Calculated properties

Formula & Case & Theory & Remark & Initial-state O 1s core-level shift (CLS) from the mean O binding energy in the defect-free film [eV] & Initial-state chemical shift of the O 1s XPS binding energy from the same atom's defect-free value [eV] \\
\hline
amorphous In-Zn oxide (In:Zn = 1:2) & O atom (bonded to 1 In and 3 Zn; 2.51 Å from the defect) at an O vacancy (charge 0; the missing O was bonded to 2 In and 3 Zn; nearest metals Zn at 2.0 Å, In at 2.0 Å, Zn at 2.1 Å, In at 2.2 Å and Zn at 2.5 Å) & r²SCAN & not checked against measurements; a learned potential made the glass; it may ionize in a larger cell; with the core hole its sign may differ & 0.55 & 0.19 \\